Computed values

According to r2SCAN, chlorine substituting for oxygen in amorphous indium gallium zinc oxide (In:Ga:Zn = 1:2:1) (charge -1, as a chloride ion, with two electrons trapped near it, with Cl bonded to Zn at 2.35 Å, Zn at 2.41 Å, Zn at 2.52 Å) (remark: a learned potential made the glass; in a larger cell the conduction band may take its electrons) has a highest defect-mode frequency in the harmonic, fixed-host approximation of 254 1/cm and a net charge on that Cl (Bader partitioning) of -0.66 e.

At the RPBE ΔSCF on r²SCAN+rVV10 geometries level, a surface Ru atom (bonded to 6 Al and 4 Ru, and to C of the adsorbate; 0.1 Å above the adsorbate-free surface's top heavy atom; one of 2 alike) beside intact adsorbed CoCp(CO)2 on bare RuAl(110) (coverage 1.00 per nm²) (remark: its lab check passed, but had no case like this) shows a Ru 3d5/2 relative binding energy (substrate line set to zero) of 0.42 eV.